WRh3 (space group P63/mmc, No. 194); HSEsol; calculated VBM–CBM gap 0.00 eV
MnFePtNi9 (space group P4mm); LDA; calculated VBM–CBM gap 0.00 eV
Zr3Ni4Ge4 (space group Immm), +4.5% shear strain between [100] and [010]; r²SCAN; mean nearest-neighbor separation 2.471 Å; minimum first-shell distance around Ni 2.362 Å; longest center-to-vertex distance in the Ni coordination polyhedron 2.914 Å
MoAlF6 (space group Fm-3m); r²SCAN; formation energy per atom -3.22 eV per atom
Fe2Pt6CuAg (space group Cm); v2-sregTM; net spin moment 0.79 Bohr magnetons per atom
PbCd2Te3 (space group P3m1); PBEsol (remark: doubtful); hole effective mass (harmonic mean over directions) 0.765 m₀
Sr2AuAsO6 (space group C2/m, No. 12), biaxially strained by +1.5% in the (010) plane; mBJ; average electron effective mass 2.75 m₀
TiC (space group Cmmm, No. 65); LDA; calculated VBM–CBM gap 0.00 eV
ScInS3 (space group P2/m, No. 10); mBJ (remark: doubtful); hole effective mass (harmonic mean over directions) 1.721 m₀
Nb3P4 (space group Immm, No. 71); vdW-DF; calculated VBM–CBM gap 0.00 eV
CaPt2AlGa (space group P4/nmm), on the lattice of CaPt2AlSi; PBEsol; bulk modulus B 137 GPa
NiZn2Ga (space group P63/mmc, No. 194); PBEsol; formation energy per atom -0.24 eV per atom
C2H4N2S2 (space group P21/c, No. 14), at 3 GPa; GW (G0W0 from r2SCAN); calculated VBM–CBM gap 3.84 eV
CsPbCO3H (space group P-6m2, No. 187), at 4.5 GPa; GLLB-SC; hole effective mass (harmonic mean over directions) 0.239 m₀
Au2Ag6P (space group Immm, No. 71); BEEF-vdW; formation energy per atom 0.07 eV per atom
YZr2Ge4 (space group Immm, No. 71); HISS+SOC; calculated VBM–CBM gap 0.00 eV
C6H5BrN2 (space group P-1, No. 2); EV93; calculated VBM–CBM gap 1.83 eV
FeNi2B (space group Pnma, No. 62), biaxially strained by +1.5% in the (001) plane; PBEsol+SOC; N(E) within ~0.4 eV of E_F 0.794 states/eV per atom; largest on-site spin moment 2.312 μ_B; maximum absolute local orbital moment 0.059 μ_B
C14H8ClNO2 (space group P212121, No. 19); rVV10 (remark: without LO-TO splitting); highest optical phonon frequency at Γ 3138 cm^-1
Sr2Ca2Sb2Se (space group I4/mmm, No. 139), at the lattice parameters of Sr2Ca2Sb2S; BEEF-vdW; hole effective mass (harmonic mean over directions) 0.370 m₀
Pb4GeS4Se (space group R3m, No. 160); r²SCAN; calculated minimum vertical band gap 0.663 eV
TiNbSb (space group P4/nmm); optB88-vdW; N(E) within ~0.2 eV of E_F 0.594 states/eV per atom
TiWRu2Si4 (space group P2/m, No. 10); r²SCAN; avg. NN distance at the Ru site (6 neighbors) 2.469 Å
CsHSe (space group P21/m, No. 11); HSE06; cell length a 5.009 Å; b-axis lattice constant 5.672 Å; lattice constant c 7.570 Å; density ρ 3.349 g/cm3; mean nearest-neighbor separation 2.096 Å; angle β between the conventional lattice vectors a and c 101.1 degrees
SrAg4Zn (space group P-6m2, No. 187); rMS-RPBEl; calculated VBM–CBM gap 0.00 eV
Cr8Co (space group I4/mmm, No. 139), +2.4% uniaxial deformation along [100], cell otherwise fixed; PBEsol; net spin moment 0.26 Bohr magnetons per atom
SnAl2O4 (space group Cmcm, No. 63); r²SCAN; formation energy per atom -2.42 eV per atom
SrGeH6 (space group Fm-3m); r²SCAN; atomic volume 16.3 Å³/atom
Sr2Pt4Si3 (space group I-4m2, No. 119), biaxially strained by -2% in the (100) plane; r²SCAN; N(E) within ~0.2 eV of E_F 0.577 states/eV per atom; strain-induced change in total energy 8.362 meV per atom; average in-plane stress (σ_xx + σ_yy)/2 (tensile > 0) -3.432 GPa
Y2P (space group P4/nmm); LDA; N(E) within ~0.2 eV of E_F 0.734 states/eV per atom
Na2SrSe2 (space group P-3m1, No. 164), biaxially strained by -1% in the (11-20) plane; HSE06+BSE; BSE refractive index at 589 nm 2.473
Ge5Si2 (space group R3m, No. 160), at 6 GPa; LAK; average electron effective mass 0.28 m₀